1. Al3InP2O10 (P1): r2SCAN enthalpy of mixing ΔH_mix from the P-1 end members In2PO5 and Al2PO5 -124.2 meV/atom
2. GaN, (110) film, about 8 Å thick, with Al for the outermost Ga: HSE06@PBE theoretical smallest direct gap 3.276 eV
3. trigonal cobalt nickel silicide Co2NiSi6 (P-3m1, no. 164), neutral vacant silicon site (next to 4 Co), 36-atom cell, chemical potentials of the pure elements: PBEsol formation energy 2.79 eV
4. monoclinic Pt-Ni compound PtNi2 (P21/m, no. 11), (0 1 0) face, 6.7 Å thick film: PBEsol magnetic moment per atom 0.61 Bohr magnetons per atom
5. Hf3CN2 (P-3m1), (10-10) surface, 5.5 Å film: PBE (remark: doubtful: it includes the strain energy of another functional's geometry) surface energy γ 2.89 J m⁻²
6. monoclinic MnSSe (P2/m, no. 10): rev-vdW-DF2 lattice parameter along the a axis 5.635 Å, lattice parameter b 3.346 Å, c-axis lattice parameter 5.885 Å, density 4.968 g/cm³, average nearest-neighbour interatomic distance 2.365 Å, β angle of the conventional unit cell 90.57 deg
7. trigonal NbSSe (P-3m1, no. 164): PBE+D3(BJ) lattice parameter along the a axis 3.365 Å, c-axis lattice parameter 12.17 Å, density 5.677 g/cm³, average nearest-neighbour interatomic distance 2.503 Å, mean spacing of neighbouring layers 6.085 Å
8. monoclinic tin lead magnesium selenide SnPb2Mg3Se6 (C2/m, no. 12): PBE (remark: doubtful) orientationally averaged electronic relative permittivity εr,∞ 11.25, directionally averaged long-wavelength refractive index 3.354
9. beta-MnO2 (P42/mnm, no. 136), (1 0 0) face, 8.9 Å thick film: SevenNet-0 (machine-learned potential) (remark: not the ground state) surface energy γ 0.96 J m⁻²
10. MgZn3O4 (Cm), (010) surface, 4.9 Å film: PBEsol surface energy γ 1.19 J m⁻²
11. rhombohedral scandium indium aluminum oxide ScInAl2O6 (R3, no. 146): PBE enthalpy of mixing ΔH_mix from the R32 end members InAlO3 and ScAlO3 0.054 meV/atom
12. 1T-PtSe2, neutral native selenium interstitial, simulation box of 27 atoms: PBE+D3(BJ) maximum change in position of a host atom 1.978 Å
13. K3Ta2NbO9 (P4/mmm), neutral Ta vacancy, 30-atom cell: PBEsol (remark: doubtful: the moment doesn't fit the electron count, so bands are partly filled on this k-mesh) net μ_spin per cell 0.824 Bohr magnetons, largest single-site spin moment (m_max) 0.259 Bohr magnetons
14. orthorhombic magnesium tantalum oxide MgTa2O6 (Pmn21, no. 31), neutral vacant magnesium site, 36-atom cell, chemical potentials of the pure elements: r2SCAN (remark: doubtful: it includes the strain energy of another functional's geometry) formation energy 8.78 eV
15. rhombohedral strontium lead telluride SrPbTe2 (R-3m, no. 166), (11-20) face, 9.4 Å thick film: PBEsol IP 4.66 eV
16. monoclinic Hg2ZnTe2S (Cm, no. 8): Stillinger-Weber (force field) Voigt–Reuss–Hill shear modulus 18.32 GPa, E_VRH 49.38 GPa, maximum zone-centre vibrational frequency of the computational cell 398.1 cm⁻¹, enthalpy of mixing ΔH_mix from the Imm2 end members Hg2ZnTe3 and Hg2ZnS3 14.91 meV/atom, VRH Poisson's ratio 0.348, longitudinal sound velocity vl (polycrystalline) 3.286 km s⁻¹